Simulation summary

Within LAK + Boltzmann transport with a constant mean free path, Rb2SbBr6 [Fm-3m] (r2SCAN structure) (remark: not checked against measurements; without dispersion, so weakly bound layers or chains may lie too far apart) is found to have an orbital MR (B ⊥ I, Bλ = 100 T nm, three-axis average) of 0.23 %, an orbital MR (B ⊥ I, Bλ = 1000 T nm, three-axis average) of 15 %, a three-axis-averaged longitudinal orbital magnetoresistance at Bλ = 100 T·nm of 0.41 % and a three-axis-averaged longitudinal orbital magnetoresistance at Bλ = 1000 T·nm of 19 %.
Within r2SCAN meta-GGA, an O atom (bonded to 3 In and 1 Ga; 3.63 Å from the defect) at interstitial H (charge -1; as a hydroxyl; nearest metals Zn at 2.5 Å, In at 2.7 Å, In at 2.8 Å, Ga at 2.9 Å and Zn at 2.9 Å) in amorphous phase of In-Ga-Zn-O with 2:2:1 cation stoichiometry (remark: not checked against measurements; a learned potential made the glass; it may ionize in a larger cell; metals trap two of the electrons, and in HSE06 such forms are almost never as stable as charge +1; includes a lasting rearrangement of the glass; without the cell's charged background, about 0.2 eV higher per unit of positive charge; with the core hole its sign may differ) is found to have an initial-state O 1s core-level shift (CLS) from the mean O binding energy in the defect-free film of 0.22 eV and an initial-state contribution to the O 1s binding energy shift, referenced to the same atom with no defect present of 0.24 eV.